Q: What does rev-vdW-DF2 give for trigonal W2Mo2Se3Te5 in P3m1, trigonal ((0001) biaxial strain, ε = +0.8%)?
A: The energy difference ΔE with respect to the unstrained lattice is 1.520 meV per atom and the mean biaxial stress (tension positive) is 1.355 GPa.

Q: What does DFT-PBEsol give for a 2D sheet of WMoS4 (-2% uniaxial strain along the shortest lattice vector)?
A: The energy difference ΔE with respect to the unstrained lattice is 5.523 meV per atom and the in-plane uniaxial stress (+ tensile, − compressive) is -3.082 N/m.

Task: estimate the PET-OMAD-S (machine-learned potential) result for monoclinic Pt4SiGe3 in Pm, monoclinic ((100) biaxial strain, ε = +2%).
Answer: energy difference ΔE with respect to the unstrained lattice 5.650 meV per atom and mean biaxial stress (tension positive) 2.843 GPa

Task: estimate the PET-OMat-S+D3(BJ) (machine-learned potential) result for wurtzite InP in P63mc (-3% biaxial strain in the (11-20) plane).
Answer: energy difference ΔE with respect to the unstrained lattice 16.52 meV per atom and mean biaxial stress (tension positive) -3.364 GPa

Task: estimate the PBE+D3(BJ) result for trigonal In2Ga2SSe3 in P3m1, trigonal ([11-20] axis strained uniaxially by -1%).
Answer: energy difference ΔE with respect to the unstrained lattice 0.569 meV per atom and uniaxial stress σ (positive in tension) -0.700 GPa

Q: What does MACE-MPA-0 (machine-learned potential) give for 14H-SiC (biaxially strained by +3% in the (10-10) plane, cell otherwise fixed)?
A: The energy difference ΔE with respect to the unstrained lattice is 31.12 meV per atom and the mean biaxial stress (tension positive) is 14.82 GPa.

Q: What does DFT-PBEsol give for trigonal PbSiGe2 in P3m1, trigonal ((0001) biaxial strain, ε = +3%) (remark: doubtful)?
A: The energy difference ΔE with respect to the unstrained lattice is 15.51 meV per atom.

Task: estimate the DFT (LDA) result for trigonal InAl2P3 in P3m1, trigonal ([1-100] axis strained uniaxially by +2%).
Answer: energy difference ΔE with respect to the unstrained lattice 3.039 meV per atom and uniaxial stress σ (positive in tension) 2.242 GPa

Task: estimate the MACE-MPA-0 (machine-learned potential) result for orthorhombic La3Si2N3O4 in Immm, orthorhombic ((001) biaxial strain, ε = +2.25%).
Answer: energy difference ΔE with respect to the unstrained lattice 10.29 meV per atom and mean biaxial stress (tension positive) 5.691 GPa

Task: estimate the PET-MAD-S 1.6 (machine-learned potential) result for orthorhombic TiTaAl6 in Cmmm, orthorhombic ((001) biaxial strain, ε = -1.5%).
Answer: energy difference ΔE with respect to the unstrained lattice 6.414 meV per atom and mean biaxial stress (tension positive) -4.607 GPa

Q: What does PET-MAD-S 1.6 (machine-learned potential) give for rhombohedral SnGe2N4 in R3m, rhombohedral (biaxially strained by +2.4% in the (0001) plane, cell otherwise fixed)?
A: The energy difference ΔE with respect to the unstrained lattice is 19.76 meV per atom and the mean biaxial stress (tension positive) is 11.32 GPa.

Q: What does SCAN give for tetragonal NbAs in I4_1md, tetragonal ((110) biaxial strain, ε = +2%)?
A: The energy difference ΔE with respect to the unstrained lattice is 17.22 meV per atom and the mean biaxial stress (tension positive) is 6.859 GPa.